First-principles data

At the PBE0-D3(BJ)//ωB97X-D3(BJ) level, gas-phase abstraction from MoO2F2 by SiCl3 to form MoO2F and SiCl3F (remark: the same calculation in ωB97M-V missed its lab check on activation energies) shows an activation enthalpy at 298 K (from separated reactants, doublet path) of 1.7 kJ/mol.
At the GGA-PBEsol level, Co substituting for Si at the (101) twin boundary in MnP-type NiSi (1.98 solute atoms per nm²) (remark: a lower structure may exist) shows a magnetic moment of the Co solute of 1.08 μB.